Simulation summary

According to PBE, a (110)-oriented surface of rocksalt InSe (film 10.5 angstroms in thickness) has a surface formation energy of 0.23 J m-2.
At the MACE-MPA-0 (machine-learned potential) level, a (010)-oriented surface of ordered Zr0.5Ti0.5O2 [Pc] (film 9.9 angstroms in thickness) shows a surface formation energy of 0.60 J m-2.
At the WC level, a (100)-oriented surface of intermetallic PtBi2 [I4/mmm] (film 10.2 angstroms in thickness) (remark: doubtful: it includes the strain energy of another functional's geometry) shows a surface formation energy of 0.55 J m-2.
When NaCl (Fm-3m) is measured, the surface energy is 0.3 J/m² (experimental). At the r2SCAN level, a (110)-oriented surface of sodium chloride (NaCl) (film 4.0 angstroms in thickness) (remark: doubtful: it includes the strain energy of another functional's geometry) shows a surface formation energy of 0.34 J m-2.
In the lab, Ag (Fm-3m) shows a mean surface energy of 1.14 J/m² (crystal-vapour). According to PBE+D3, a (0001)-oriented surface of Ag [R-3m] (film 21.0 angstroms in thickness) (remark: doubtful: it includes the strain energy of another functional's geometry) has a surface formation energy of 1.35 J m-2.
At the rSCAN level, the (010) surface of HfO2 [Pca21] (15.2 Å film) (remark: doubtful: it includes the strain energy of another functional's geometry) shows a surface formation energy of 2.13 J m-2.
At the LDA level, the (101) surface of CaCo2As2 [I4/mmm] (7.4 Å film) (remark: doubtful: it includes the strain energy of another functional's geometry) shows a surface formation energy of 1.29 J m-2.
According to SevenNet-l3i5 (machine-learned potential), a (010)-oriented surface of tantalum tungsten silicide (TaWSi4) [Cmmm] (film 16.0 angstroms in thickness) has a surface formation energy of 1.48 J m-2.
At the MACE-MPA-0+D3(BJ) (machine-learned potential) level, a (100)-oriented surface of potassium mercury oxide (K2HgO2) [I4/mmm] (film 5.8 angstroms in thickness) shows a surface formation energy of 0.63 J m-2.
At the MACE-MPA-0 (machine-learned potential) level, a (110)-oriented surface of titanium nitride (TiN) (film 7.5 angstroms in thickness) shows a surface formation energy of 2.58 J m-2.
According to MACE-MPA-0 (machine-learned potential), the (11-20) surface of Mg2SSe [R-3m] (5.6 Å film) has a surface formation energy of 0.77 J m-2.
According to PBE, a (010)-oriented surface of ordered Cs0.5Rb0.5 [P21/m] (film 12.6 angstroms in thickness) has a surface formation energy of 0.16 J m-2.
At the SevenNet-l3i5 (machine-learned potential) level, a (110)-oriented surface of intermetallic Ti2CuAl [Pmmm] (film 9.2 angstroms in thickness) shows a surface formation energy of 1.40 J m-2.
At the r2SCAN+D3(BJ)-ATM level, the (010) surface of Al2Cu [Cmcm] (5.8 Å film) shows a surface formation energy of 1.47 J m-2.
According to PBE, a (100)-oriented surface of MoGeSi [I4mm] (film 11.5 angstroms in thickness) has a surface formation energy of 2.23 J m-2.
According to PBEsol, a (11-20)-oriented surface of WC-type VN [P-6m2] (film 8.2 angstroms in thickness) (remark: doubtful: it includes the strain energy of another functional's geometry) has a surface formation energy of 3.56 J m-2.
At the r2SCAN+D4 level, a (110)-oriented surface of intermetallic MgAg2La [Fm-3m] (film 5.0 angstroms in thickness) (remark: doubtful: it includes the strain energy of another functional's geometry) shows a surface formation energy of 0.88 J m-2.
Experimentally, TiC (Fm-3m) has a mean surface energy of 1.19 J/m² (polycrystal). According to PBE, a (110)-oriented surface of cubic TiC (film 15.3 angstroms in thickness) has a surface formation energy of 3.63 J m-2.
According to PW91, the (110) surface of HfPtSi [F-43m] (8.6 Å film) (remark: doubtful: it includes the strain energy of another functional's geometry) has a surface formation energy of 2.17 J m-2.
At the LDA level, the (110) surface of Fe2PtNi [Pmmm] (6.3 Å film) (remark: doubtful: it includes the strain energy of another functional's geometry) shows a surface formation energy of 2.71 J m-2.
According to PBE, a (11-20)-oriented surface of cadmium sulfide (CdS) [P63/mmc] (film 15.3 angstroms in thickness) has a surface formation energy of 0.34 J m-2.
At the r2SCAN level, a (010)-oriented surface of platinum palladium silicide (PtPdSi2) [Pmc21] (film 18.0 angstroms in thickness) (remark: doubtful: it includes the strain energy of another functional's geometry) shows a surface formation energy of 2.09 J m-2.
According to PBEsol, a (100)-oriented surface of intermetallic TiMo5 [P2/m] (film 10.9 angstroms in thickness) has a surface formation energy of 3.48 J m-2.
At the PBEsol level, a (10-10)-oriented surface of MgGeN2 [R-3m] (film 4.3 angstroms in thickness) shows a surface formation energy of 2.40 J m-2.
At the PBEsol level, a (100)-oriented surface of zirconium nickel silicide (ZrNiSi2) [Pmn21] (film 3.9 angstroms in thickness) shows a surface formation energy of 1.71 J m-2.
At the PET-MAD-S 1.6 (machine-learned potential) level, the (11-20) surface of InGaP2 [P3m1] (4.0 Å film) shows a surface formation energy of 0.57 J m-2.
According to PET-OMat-S (machine-learned potential), a (110)-oriented surface of gallium antimonide (GaSb) (film 4.4 angstroms in thickness) has a surface formation energy of 0.38 J m-2.
According to PBEsol, a (010)-oriented surface of Ga3In3Sb2As4 [Cm] (film 12.8 angstroms in thickness) has a surface formation energy of 0.56 J m-2.
At the RPBE level, a (11-20)-oriented surface of GaBAs2 [R3m] (film 7.4 angstroms in thickness) (remark: doubtful: it includes the strain energy of another functional's geometry) shows a surface formation energy of 0.27 J m-2.
At the PBEsol level, a (11-20)-oriented surface of ordered YSc0.5In0.5N2 [R-3m] (film 5.0 angstroms in thickness) shows a surface formation energy of 2.42 J m-2.
At the PET-OMAD-S (machine-learned potential) level, the (100) surface of C54 TiSi2 [Fddd] (4.8 Å film) shows a surface formation energy of 2.21 J m-2.
At the PET-MAD-S 1.6 (machine-learned potential) level, a (11-20)-oriented surface of SnSi2CGe2 [P3m1] (film 3.8 angstroms in thickness) shows a surface formation energy of 1.02 J m-2.